According to r2SCAN+D3(BJ), CTe$_{2}$ in Cmce has a volume of 34.1 Å³ per atom.
According to MACE-MPA-0 (machine-learned potential), ScIn$_{3}$O$_{6}$ in R$\bar{3}$ has an elastic constant C44 of 63.33 GPa, a Poisson's ratio (Hill average) of 0.326, a longitudinal speed of sound in a polycrystal of 6.130 km/s, a transverse speed of sound in a polycrystal of 3.115 km/s and an elastic Debye temperature of 438.5 K.
At the PBEsol+D3 level, ordered Ge$_{1.5}$Si$_{1.5}$N$_{4}$ in P$\bar{6}$ shows a calculated band gap of 3.42 eV.
According to PBE0, NbSBr2 in C2 has a calculated smallest direct gap of 2.507 eV.